| formula | functional | remark | segregation energy from its most stable site in bulk W (negative if bound) [eV] |
|---|---|---|---|
| F GB diffusion in bcc W (along the Σ3(112)[11̄0] STGB) | r2SCAN | this method missed its lab check | -1.15 |